Simulation summary

Task: estimate the r²SCAN+rVV10 result for Ba4BiAsBr2 [#10].
Answer: calculated minimum direct band gap with spin-orbit coupling 0.63 eV

Q: What does r²SCAN+rVV10 give for Cs2Ba3I8 [#12]?
A: The calculated minimum direct band gap with spin-orbit coupling is 4.26 eV.

Q: What does r²SCAN give for LaIrSe3 [#62]?
A: The calculated minimum direct band gap with spin-orbit coupling is 0.71 eV.

Q: What does r²SCAN+rVV10 give for CaCdSnCl6 [P-31c]?
A: The calculated minimum direct band gap with spin-orbit coupling is 3.35 eV.

Task: estimate the r²SCAN result for Li3Sc3HfS8 [#166].
Answer: calculated minimum direct band gap with spin-orbit coupling 1.67 eV

Q: What does r²SCAN+rVV10 give for ZnIBr2 [#1]?
A: The calculated minimum direct band gap with spin-orbit coupling is 1.97 eV.

Q: What does r²SCAN+rVV10 give for SrCaAgBi [F-43m]?
A: The calculated minimum direct band gap with spin-orbit coupling is 0.10 eV.

Q: What does r²SCAN+rVV10 give for CsTlZn2Cl6 [C2/c]?
A: The calculated minimum direct band gap with spin-orbit coupling is 4.22 eV.